First-principles data

crystal & case & functional & isotropic component of the boron-11 hyperfine interaction [MHz] & ¹¹B anisotropic hyperfine constant b (A∥ = a + 2b) [MHz] & boron-11 quadrupole coupling constant (QCC) [MHz] & Voronoi atomic spin population ρ [electrons] \\
\hline
h-BN & oxygen incorporated on the nitrogen sublattice next to a missing boron atom, at the measured lattice, charge 0, spin 1, about C2v symmetry, nucleus: B with 3 N at 1.44 to 1.45 Å, 3.7 Å from the atom with the most spin, mean of 2 alike, the lower in isotropic coupling's size of 2 such & PBEsol on HSE06 geometries & 4.79 & 0.84 & 3.42 & 0.009 \\